At the r2SCAN+D4 level, a (010) slab of ZrSb$_3$ (Pmc2$_1$) shows a surface energy of 0.26 J m-2.
At the r2SCAN+rVV10 level, a (001) slab of CsCdZn$_3$Ga$_3$Al$_2$Te$_3$Se$_9$ (P1) shows a surface energy of 0.58 J m-2.
At the DFT (r2SCAN) level, a (001) slab of loellingite FeAs$_2$ (nonmagnetic calculation) shows a surface energy of 1.58 J m-2.
According to r2SCAN+U, the (110) surface of TiVO4(OH) (P21/c) has a surface energy of 0.59 J m-2.